Task: estimate the r2SCAN+rVV10 result for a (3 1 2)-oriented surface of As23 Cd12 Rh1 in #1 (remark: may be polar).
Answer: surface energy 0.6 J/m2

Task: estimate the DFT-r2SCAN result for a dilute solid solution of ruthenium in FeB-type hafnium monosilicide.
Answer: heat of solution of Ru 0.27 eV, heat of solution of Ru at saturation 1.54 eV and change of volume by one atom of Ru 6.4 Å³

Task: estimate the DFT-r2SCAN result for Ag6 Mg1 Zn6 in #148.
Answer: density 8.54 g/cm³, energy above competing phases 44 meV/atom, cohesive energy 2.16 eV/atom and states at Fermi level 0.28 per eV per atom

Q: What does DFT-r2SCAN give for Mn1 N3 Zr2 in #71?
A: The bulk modulus is 249 GPa.

Task: estimate the DFT-r2SCAN result for Fe3 Mn1 Si4 in #146.
Answer: volume 11 Å³/atom

Q: What does DFT-r2SCAN give for CoRu3In in Cm?
A: The largest atomic moment is 1.87 μB, the magnetisation is 0.00 T, the size of the spin polarisation at Fermi level is 0.00 % and the lead of parallel spins over the best other order is -7 meV per magnetic atom.

Q: What does r2SCAN+rVV10 give for Bi2P4O13 in C2/c?
A: The density is 4.80 g/cm³, the energy above competing phases is -4 meV/atom and the cohesive energy is 5.16 eV/atom.

Q: What does DFT-r2SCAN give for Sr16Nb7AsO24N8 in Amm2?
A: The volume is 15 Å³/atom.

Task: estimate the G0W0 with spin-orbit coupling result for strontium peroxide in #62.
Answer: calculated band gap 5.9 eV

Task: estimate the DFT-r2SCAN result for neutral V_Mg in Mg1 N2 Zr1 in #141 (under magnesium-rich conditions).
Answer: defect formation energy 5.5 eV

Q: What does DFT-r2SCAN give for Al2 Ga2 Sr1 in #139?
A: The shear modulus is 40 GPa and the Young's modulus is 98 GPa.

Task: estimate the DFT (LDA) result for B1 W4 Zr9 in #194.
Answer: net moment 0.0 μB/atom

Task: estimate the DFT-r2SCAN result for a (2 1 0)-oriented surface of Cu4 Gd1 Pd1 in #216.
Answer: surface energy 1.6 J/m2

Q: What does DFT-r2SCAN give for Bi1 Mg2 N1 in #166?
A: The bulk modulus is 76 GPa.

Q: What does the study of doping limits (r2SCAN+rVV10, against HSE06's band edges) give for MgZn2Se3 in Cc?
A: The n-type doping limit below the conduction-band bottom is 0.00 eV, the p-type doping limit above the valence-band top is -0.18 eV and the lower doping limit is -0.18 eV.

Task: estimate the DFT-r2SCAN result for a (1 0 1)-oriented surface of Ag1 Al1 Cd2 O4 in #121.
Answer: surface energy 1.0 J/m2